crystal	system	functional	slab LUMO energy relative to vacuum after the reaction step (any gaseous product removed) [eV]
(101)-oriented alpha-cristobalite SiO2 with a silanol number of 4.9 OH/nm2 (all single silanols)	reaction O-Si(SiCl3)Cl2* + H2 → O-SiH(SiCl3)Cl* + HCl (co-reactant's ligand exchange; following O-H* + Si2Cl6 → O-Si(SiCl3)Cl2* + HCl; the grafted Si is bonded to one O of the surface; SiCl3 = trichlorosilyl), periodic cell with a 1.63 nm² cross section	HSE06-D3(BJ)//r2SCAN+rVV10	-1.54